First-principles data

1. gaseous Zn(dmp)2, name: bis(3-dimethylaminopropyl)zinc: ωB97M-V//ωB97X-D3(BJ) C 2p component of the MO emptied upon vertical ionization 79 %, H 1s component of the MO emptied upon vertical ionization 8 %, C 2s component of the MO emptied upon vertical ionization 7 %, proportion of the orbital vacated on vertical ionisation lying outside the occupied shells of the free atoms 4 %, root-mean-square radius of the orbital emptied on vertical ionisation 2.2 Å